Calculated properties

r2SCAN+rVV10 gives a single Ru adatom on Ta(110) under 3% of biaxial tension a distance to the nearest Ta atom (at its lowest site) of 2.41 Å, a height above the clean surface's outermost atom (at its lowest site) of 1.66 Å, a Bader charge (at its lowest site) of -1.03 e and a magnitude of its Hirshfeld spin moment (at its lowest site) of 0.00 μB.